DFT results

At the WC level, a neutral Ta-on-Nb antisite (site 3 of 4) in Ta4Nb4AsP7 in Cm (32-atom cell) shows a DOS within ~0.4 eV of E_F of 0.219 states/eV per atom.

At the TASK level, cubic HfZrMoIr in F4̄3m, No. 216 shows a DOS within ~0.4 eV of E_F of 0.751 states/eV per atom.

At the GGA-PBEsol level, the Zr_La defect (site 1 of 2) in monoclinic La₆PtSe₅ in C2/m, No. 12 (site fraction 1/18) shows a DOS within ~0.4 eV of E_F of 0.578 states/eV per atom.

At the r²SCAN level, the neutral Oᵢ defect in cubic HfPtCuIn in F4̄3m, No. 216 (32 atoms/cell) shows a DOS within ~0.4 eV of E_F of 0.304 states/eV per atom.

According to GGA-PBEsol, a neutral Sc-on-Ru antisite in K2ScRuO6 in Fm-3m (40-atom cell) has a DOS within ~0.4 eV of E_F of 0.519 states/eV per atom.

According to GGA-PBEsol, the Ti_Hf defect in hexagonal ScHfPt₄In₂ in P6̄m2, No. 187 (site fraction 1/4) has a DOS within ~0.4 eV of E_F of 0.530 states/eV per atom.

At the GGA-PBEsol level, the Nb_Ti defect in δ′-Ti₂N (2.78% Nb doping) shows a DOS within ~0.4 eV of E_F of 0.471 states/eV per atom.

According to GGA-PBEsol, the Pb_Sn defect in rhombohedral Sr₂Rh₃Sn in R3̄m, No. 166 (site fraction 1/4) has a DOS within ~0.4 eV of E_F of 0.677 states/eV per atom.

At the vdW-DF2 level, tetragonal Ba₂CoAgN in P4/mmm, No. 123 shows a DOS within ~0.4 eV of E_F of 0.526 states/eV per atom.

At the BLYP level, cubic Ti₁₅AgC₁₆ in Im3̄m, No. 229 shows a DOS within ~0.4 eV of E_F of 0.208 states/eV per atom.

According to r²SCAN+SOC, a neutral Se vacancy (site 2 of 6) in Hf4PtSe6Te4 in P3m1 (45-atom cell) has a DOS within ~0.4 eV of E_F of 0.282 states/eV per atom.

According to r²SCAN, tetragonal Ba₃Ta₂O₇ in I4/mmm, No. 139 has a DOS within ~0.4 eV of E_F of 0.242 states/eV per atom.

At the r²SCAN+SOC level, the neutral Pt_Cu defect in tetragonal Pt₂CuZn in I4/mmm, No. 139 (32 atoms/cell) shows a DOS within ~0.4 eV of E_F of 0.467 states/eV per atom.

According to GGA-PBEsol, tetragonal YNbAsO in P4/nmm, No. 129 has a DOS within ~0.4 eV of E_F of 0.409 states/eV per atom.

At the r²SCAN level, the neutral Ir_Ga defect (10-fold site) in rhombohedral ScIr₂Ga₄ in R3̄m, No. 166 (49 atoms/cell) shows a DOS within ~0.4 eV of E_F of 0.396 states/eV per atom.

According to LDA, the neutral v_V defect (8-fold site) in hexagonal V₅P₃N in P6₃/mcm, No. 193 (36 atoms/cell) has a DOS within ~0.4 eV of E_F of 0.799 states/eV per atom.

At the GGA-PBEsol level, the neutral V_In defect (site 1 of 3) in monoclinic In₃Al₂N₃As₂ in Cm, No. 8 (30 atoms/cell) shows a DOS within ~0.4 eV of E_F of 0.217 states/eV per atom.

At the r²SCAN+SOC level, orthorhombic Zr₄RuN₂ in Cmcm, No. 63 shows a DOS within ~0.4 eV of E_F of 0.453 states/eV per atom.

According to MGGAC, monoclinic TaSn₃S₈ in C2/m, No. 12 has a DOS within ~0.4 eV of E_F of 0.169 states/eV per atom.

At the LDA level, Sc2SeS in P63/mmc shows a DOS within ~0.4 eV of E_F of 0.419 states/eV per atom.

At the HSE06 level, orthorhombic Nb₄CoRh₃ in Fmm2, No. 42 shows a DOS within ~0.4 eV of E_F of 0.725 states/eV per atom.

According to SG4, trigonal Ta₂NbC₃ in P3̄m1, No. 164 has a DOS within ~0.4 eV of E_F of 0.313 states/eV per atom.

At the GGA-PBEsol level, P substituting for C in Sc8C2N3 in C2/m (1 in 4) shows a DOS within ~0.4 eV of E_F of 0.566 states/eV per atom.

According to GGA-PBEsol, orthorhombic Fe₅As₄ in Imm2, No. 44 has a DOS within ~0.4 eV of E_F of 0.938 states/eV per atom, a spin polarization near the Fermi level of -32.25 % and a maximum atom-resolved spin moment of 1.800 μ_B.